[DFT (r2SCAN)] AlSb3Zr5 (space group P63/mcm, no. 193), Hg incorporated on the Al sublattice (Hg_Al), substituted fraction x = 1/4: density of states within about 0.4 eV of the Fermi energy = 0.459 states/eV per atom
[TASK] AlRuU (space group P-62m, no. 189): density of states within about 0.4 eV of the Fermi energy = 1.217 states/eV per atom, degree of spin polarisation around E_F = 45.42 %, largest local spin magnetic moment μ_spin = 2.349 μB
[r²SCAN+SOC] Mo6Ta5Zr (space group C2/m, no. 12), neutral Zr antisite on the Ta site (Zr_Ta) (site 1 of 3), 24-atom simulation cell: density of states within about 0.4 eV of the Fermi energy = 0.967 states/eV per atom
[r²SCAN+SOC] Ca2AgZn3Sn4 (space group C222), Ge substituting for Sn (site 2 of 3), 1 in 12: density of states within about 0.4 eV of the Fermi energy = 0.237 states/eV per atom
[DFT-PBEsol] C7Hf2NbTa4 (space group I4mm, no. 107), B incorporated on the C sublattice (B_C) (site 7 of 7), 7.14% B substitution: density of states within about 0.4 eV of the Fermi energy = 0.288 states/eV per atom
[MS0] As2NiPdY2 (space group Pmc21, no. 26) (remark: doubtful): density of states within about 0.4 eV of the Fermi energy = 0.379 states/eV per atom
[DFT (r2SCAN)] Ag4Sr (space group Fmmm, no. 69): density of states within about 0.4 eV of the Fermi energy = 0.327 states/eV per atom
[optB88-vdW] Rh6Al2B (space group Fm-3m), In substituting for Al, 1 in 8: density of states within about 0.4 eV of the Fermi energy = 0.755 states/eV per atom
[r²SCAN+SOC] SnSi5C2Ge4 (space group P3m1): density of states within about 0.4 eV of the Fermi energy = 0.070 states/eV per atom
[DFT (r2SCAN)] Mo7V2 (space group P-3m1, no. 164): density of states within about 0.4 eV of the Fermi energy = 0.537 states/eV per atom
[HISS] Al4MoNbNi2 (space group P-4m2, no. 115): density of states within about 0.4 eV of the Fermi energy = 0.572 states/eV per atom
[GAM] Ca2MgPd4Sb3 (space group P-4m2, no. 115), neutral Ca antisite on the Sb site (Ca_Sb) (5-fold site), 30-atom simulation cell: density of states within about 0.4 eV of the Fermi energy = 0.436 states/eV per atom
[DFT-PBEsol] Co2Ga4Hf3 (space group P3, no. 143), neutral Ga antisite on the Hf site (Ga_Hf), 27-atom simulation cell: density of states within about 0.4 eV of the Fermi energy = 0.513 states/eV per atom
[DFT (LDA)] Mo2NbW5 (space group I4/mmm, no. 139), neutral W vacancy defect (Vac_W) (next to 8 W), 32-atom simulation cell: density of states within about 0.4 eV of the Fermi energy = 0.538 states/eV per atom
[r²SCAN+rVV10] tetragonal rutile vanadium dioxide: density of states within about 0.4 eV of the Fermi energy = 0.465 states/eV per atom, degree of spin polarisation around E_F = 99.57 %, largest local spin magnetic moment μ_spin = 1.113 μB
[DFT-PBEsol] Nb2Mo4IrAl (space group Pm), neutral Al vacancy, 32-atom cell: density of states within about 0.4 eV of the Fermi energy = 1.008 states/eV per atom
[DFT (r2SCAN)] AlCuZn2 (space group I4/mmm, no. 139), neutral Cu antisite on the Al site (Cu_Al), 36-atom simulation cell: density of states within about 0.4 eV of the Fermi energy = 0.308 states/eV per atom
[DFT (r2SCAN)] Ga2Rh2Sr (space group Cmme, no. 67), Al incorporated on the Ga sublattice (Al_Ga) (4-fold site), substituted fraction x = 1/12: density of states within about 0.4 eV of the Fermi energy = 0.385 states/eV per atom
[hybrid DFT (HSE06)] C8Nb2Si3W3 (space group P3m1, no. 156): density of states within about 0.4 eV of the Fermi energy = 0.317 states/eV per atom
[hybrid DFT (HSE06)] Ir2Si2Sr (space group I4/mmm, no. 139), neutral Ir vacancy defect (Vac_Ir), 25-atom simulation cell: density of states within about 0.4 eV of the Fermi energy = 0.231 states/eV per atom
[DFT-PBEsol] Ag3La4Pd (space group P4/mmm, no. 123), Pt incorporated on the Ag sublattice (Pt_Ag) (14-fold site), substituted fraction x = 1/12: density of states within about 0.4 eV of the Fermi energy = 0.965 states/eV per atom
[HSEsol] RhCu8 (space group I4/mmm), Ag substituting for Cu (next to 10 Cu and 2 Rh), 1 in 24: density of states within about 0.4 eV of the Fermi energy = 0.280 states/eV per atom
[hybrid DFT (HSE06)] CuInPdTi (space group F-43m, no. 216), neutral Ti antisite on the Pd site (Ti_Pd), 32-atom simulation cell: density of states within about 0.4 eV of the Fermi energy = 0.536 states/eV per atom
[DFT (r2SCAN)] WPt2Ge3 (space group Pmc21), neutral Ge vacancy (next to 2 Ge, 5 Pt and 1 W), 24-atom cell: density of states within about 0.4 eV of the Fermi energy = 0.324 states/eV per atom